DFT results

r²SCAN+rVV10 + harmonic transition-state theory on rescaled r²SCAN geometries and vibrations predicts that N migration by the interstitial mechanism in TiB2 (P6/mmm) (in the fastest direction, along [001], under 1 bar of N2, as if the solution stayed dilute and no compound formed) (remark: not checked against measurements; one hop wasn't confirmed by a DFT saddle, so a barrier may be higher; reaching this path from the most stable site may cost more) has a log10 P (permeability in atoms/m/s, T = 100 °C) of -49.4, a log10 P (permeability in atoms/m/s, T = 400 °C) of -19.5 and a log10 P (permeability in atoms/m/s, T = 800 °C) of -5.6.
r²SCAN+rVV10 + harmonic transition-state theory on rescaled r²SCAN geometries and vibrations gives Heᵢ diffusion in tetragonal NbAl₃ (I4/mmm, #139) (in the fastest direction, within the (001) plane, under 1 bar of He, as if the solution stayed dilute and no compound formed) (remark: not checked against measurements; one hop wasn't confirmed by a DFT saddle, so a barrier may be higher) a log10 P (permeability in atoms/m/s, T = 100 °C) of -48.2, a log10 P (permeability in atoms/m/s, T = 400 °C) of -19.4 and a log10 P (permeability in atoms/m/s, T = 800 °C) of -6.0.
r²SCAN + harmonic transition-state theory predicts that Fᵢ diffusion in cubic NiSi₂ (Fm3̄m, #225) (under 1 bar of F2, as if the solution stayed dilute and no compound formed) (remark: not checked against measurements) has a log10 P (permeability in atoms/m/s, T = 400 °C) of 13.5 and a log10 P (permeability in atoms/m/s, T = 800 °C) of 15.4.
r²SCAN+rVV10 + harmonic transition-state theory on rescaled r²SCAN geometries and vibrations predicts that Brᵢ diffusion in orthorhombic TiSi₂ (Cmcm, #63) (at rest Br takes a site of Si and pushes that atom out, in the fastest direction, along [001], under 1 bar each of HBr and H2, as if the solution stayed dilute and no compound formed) (remark: not checked against measurements; the lowest interstitial has a host atom off its site, which may take a high barrier to reach; the small cell strains the saddle, raising its energy; one hop wasn't confirmed by a DFT saddle, so a barrier may be higher; a lower path may have been missed; reaching this path from the most stable site may cost more) has a log10 P (permeability in atoms/m/s, T = 100 °C) of -110.0, a log10 P (permeability in atoms/m/s, T = 400 °C) of -53.4 and a log10 P (permeability in atoms/m/s, T = 800 °C) of -27.0.
r²SCAN+rVV10 + harmonic transition-state theory on rescaled r²SCAN geometries and vibrations gives Nᵢ diffusion in hexagonal HfB₂ (P6/mmm, #191) (in the fastest direction, within the (001) plane, under 1 bar of N2, as if the solution stayed dilute and no compound formed) (remark: not checked against measurements; a lower path may have been missed) a log10 P (permeability in atoms/m/s, T = 100 °C) of -47.8, a log10 P (permeability in atoms/m/s, T = 400 °C) of -18.6 and a log10 P (permeability in atoms/m/s, T = 800 °C) of -5.1.
r²SCAN+rVV10 + harmonic transition-state theory on rescaled r²SCAN geometries and vibrations gives Brᵢ diffusion in cubic AuAl₂ (Fm3̄m, #225) (under 1 bar of Br2, as if the solution stayed dilute and no compound formed) (remark: not checked against measurements; the lowest interstitial has a host atom off its site, which may take a high barrier to reach; in the undisturbed crystal it would dissolve less, bind to vacancies much more strongly and perhaps move faster; the barrier differs much at the rougher settings that chose the path; reaching this path from the most stable site may cost more) a log10 P (permeability in atoms/m/s, T = 100 °C) of -30.9, a log10 P (permeability in atoms/m/s, T = 400 °C) of -9.2 and a log10 P (permeability in atoms/m/s, T = 800 °C) of 0.9.
r²SCAN+rVV10 + harmonic transition-state theory on rescaled r²SCAN geometries and vibrations gives Pᵢ diffusion in hexagonal TaSi₂ (P6₂22, #180) (on the way P takes a site of Si and pushes that atom out, in the fastest direction, along [001], under 1 bar each of PH3 and H2, as if the solution stayed dilute and no compound formed) (remark: not checked against measurements; one saddle of the network is mostly a move of host atoms, with an assumed prefactor) a log10 P (permeability in atoms/m/s, T = 100 °C) of -40.7, a log10 P (permeability in atoms/m/s, T = 400 °C) of -12.5 and a log10 P (permeability in atoms/m/s, T = 800 °C) of 0.7.
r²SCAN + harmonic transition-state theory predicts that Clᵢ diffusion in hexagonal TaB₂ (P6/mmm, #191) (in the fastest direction, nearly isotropic, under 1 bar each of HCl and H2, as if the solution stayed dilute and no compound formed) (remark: not checked against measurements; the real crystal is probably full of vacancies, unlike this ideal one; the small cell strains the interstitial, raising its energy; the small cell strains the saddle, raising its energy) has a log10 P (permeability in atoms/m/s, T = 100 °C) of -160.4, a log10 P (permeability in atoms/m/s, T = 400 °C) of -81.5 and a log10 P (permeability in atoms/m/s, T = 800 °C) of -44.7.
RPBE + harmonic transition-state theory on rescaled r²SCAN geometries and vibrations predicts that Iᵢ diffusion in tetragonal Ti₂N (P4₂/mnm, #136) (in the fastest direction, along [001], under 1 bar of I2, as if the solution stayed dilute and no compound formed) (remark: not checked against measurements; the lowest interstitial has a host atom off its site, which may take a high barrier to reach; in the undisturbed crystal it would dissolve less, bind to vacancies more strongly and perhaps move faster; the small cell strains the interstitial, raising its energy; the small cell strains the saddle, raising its energy; one saddle of the network is mostly a move of host atoms, with an assumed prefactor; reaching this path from the most stable site may cost more) has a log10 P (permeability in atoms/m/s, T = 100 °C) of -84.0, a log10 P (permeability in atoms/m/s, T = 400 °C) of -39.3 and a log10 P (permeability in atoms/m/s, T = 800 °C) of -18.4.
r²SCAN+rVV10 + harmonic transition-state theory on rescaled r²SCAN geometries and vibrations predicts that Cᵢ diffusion in hexagonal Ti₂AlN (P6₃/mmc, #194) (at rest C takes a site of N and pushes that atom out, in the fastest direction, within the (001) plane, under 1 bar each of CH4 and H2, as if the solution stayed dilute and no compound formed) (remark: not checked against measurements; the lowest interstitial has a host atom off its site, which may take a high barrier to reach; in the undisturbed crystal it would dissolve less, bind to vacancies more strongly and perhaps move faster; reaching this path from the most stable site may cost more) has a log10 P (permeability in atoms/m/s, T = 100 °C) of -13.3 and a log10 P (permeability in atoms/m/s, T = 400 °C) of 4.9.
RPBE + harmonic transition-state theory on rescaled r²SCAN geometries and vibrations gives Pᵢ diffusion in cubic Al₃Sc (Pm3̄m, #221) (under 1 bar each of PH3 and H2, as if the solution stayed dilute and no compound formed) (remark: not checked against measurements) a log10 P (permeability in atoms/m/s, T = 400 °C) of -2.3.
r²SCAN+rVV10 + harmonic transition-state theory on rescaled r²SCAN geometries and vibrations gives Fᵢ diffusion in hexagonal VSi₂ (P6₂22, #180) (in the fastest direction, along [001], under 1 bar of F2, as if the solution stayed dilute and no compound formed) (remark: not checked against measurements; reaching this path from the most stable site may cost more) a log10 P (permeability in atoms/m/s, T = 100 °C) of -7.8, a log10 P (permeability in atoms/m/s, T = 400 °C) of 3.8 and a log10 P (permeability in atoms/m/s, T = 800 °C) of 9.2.